Simulation summary

| Compound | Symmetry | Case | Method | Remark | Result | experiment |
|---|---|---|---|---|---|---|
| silver telluride (Ag2Te) | #63 | - | TASK | - | directionally averaged hole effective mass (harmonic mean) 0.346 mₑ | Ag2Te (β, Fm-3m): hole mass 1.5 m_e |
| C8H8N18O8 | #2 | +2% biaxial strain in (001), no Poisson relaxation | r²SCAN+D3(BJ) | doubtful: the result may have an error that comes from the set-up or the analysis | directionally averaged hole effective mass (harmonic mean) 5.417 mₑ | - |
| Ba2Al2O5 | #123 | pressure: 20 GPa | PBEsol | doubtful | directionally averaged hole effective mass (harmonic mean) 0.903 mₑ | - |
| Pb4ZnS5 | #79 | fixed Pb4CdS5 cell | LAK | - | directionally averaged hole effective mass (harmonic mean) 0.571 mₑ | - |
| C10H8N2S2 | #14 | pressure: 4.5 GPa | r²SCAN+rVV10 | - | directionally averaged hole effective mass (harmonic mean) 1.122 mₑ | - |
| ordered Mo0.75W0.25O3 | #8 | (001) biaxial strain, ε = +3% | SOGGA11 | doubtful | directionally averaged hole effective mass (harmonic mean) 2.620 mₑ | - |
| CaGa2Se2Te2 | #66 | - | r2SCAN | - | directionally averaged hole effective mass (harmonic mean) 0.544 mₑ | - |
| BaSrCuAsO | Cm | - | r2SCAN | - | directionally averaged hole effective mass (harmonic mean) 0.367 mₑ | - |
| Li8SnGeO8 | #38 | +4.5% shear, axes [010] and [001] | mBJ | - | directionally averaged hole effective mass (harmonic mean) 2.019 mₑ | - |
| Mg2Pb3S3Se2 | #44 | - | r2SCAN | - | directionally averaged hole effective mass (harmonic mean) 0.266 mₑ | - |
| KNaPH | #156 | under uniaxial strain of +3% in the [11-20] direction | AM05 | - | directionally averaged hole effective mass (harmonic mean) 1.147 mₑ; strain energy E_s 2.383 meV per atom; uniaxial stress (+ tensile, − compressive) 1.037 GPa | - |
| Mg2HgSSe2 | #36 | - | r2SCAN | - | directionally averaged hole effective mass (harmonic mean) 0.510 mₑ | - |